Calculated properties

Compound; Case; Theory; Remark; Highest filled level relative to the polar Pca21 phase's (aligned at the anions) [eV]; Lowest empty level relative to the polar Pca21 phase's (aligned at the anions) [eV]
P21/c ZrO₂ with 3.12% of the cations replaced by Zn and 3.12% by Mo; stress-free, one quasi-random Zr30ZnMoO64 cell; HSE06 on r2SCAN+rVV10 geometries; not checked against measurements; -0.02; -0.09
ZrO₂ in the tetragonal P42/nmc phase with 3.12% calcium and 3.12% tungsten substitution on the cation sublattice; stress-free, one quasi-random Zr30CaWO64 cell; HSE06 on r2SCAN+rVV10 geometries; not checked against measurements; -0.16; 0.24
P42/nmc tetragonal Hf₀.₇₅Zr₀.₂₅O₂, Ga on 6.25% of cation sites, compensating O vacancies on 1.56% of O sites; stress-free, one quasi-random Hf23Zr7Ga2O63 cell; HSE06 on r2SCAN+rVV10 geometries; "not checked against measurements; the tetragonal cell is distorted, and is tetragonal only on average"; -0.08; 0.54
orthorhombic ZrO₂ (Pbcn, nonpolar) doped with 6.25 cation% Y and 3.12 anion% Cl; stress-free, one quasi-random Zr30Y2O62Cl2 cell; HSE06 on r2SCAN+rVV10 geometries; not checked against measurements; -0.24; 0.14
HfO₂ in the monoclinic P21/c phase, Gd substituting on 12.5% of cation sites and F on 6.25% of anion sites; stress-free, one quasi-random Hf28Gd4O60F4 cell; HSE06 on r2SCAN+rVV10 geometries; "not checked against measurements; 4f levels left out"; 0.02; -0.22
antipolar orthorhombic Hf₀.₅Zr₀.₅O₂ (Pbca) with 6.25% of the cations replaced by La and 3.12% of the anions by Cl; stress-free, one quasi-random Hf15Zr15La2O62Cl2 cell; HSE06 on r2SCAN+rVV10 geometries; not checked against measurements; -0.06; -0.20
antipolar orthorhombic (Pbca) ZrO2 with N on 1.56% of the anion sites and Cl on 1.56% of the anion sites; stress-free, Zr32O62NCl cell; HSE06 on r2SCAN+rVV10 geometries; not checked against measurements; 0.03; -0.12
(Si,Sn)-codoped HfO₂ in the non-polar Pbcn phase, with Si on 6.25% and Sn on 6.25% of cation sites; stress-free, one quasi-random Hf28Si2Sn2O64 cell; HSE06 on r2SCAN+rVV10 geometries; "not checked against measurements; the polar phase is strongly distorted"; -0.17; -0.06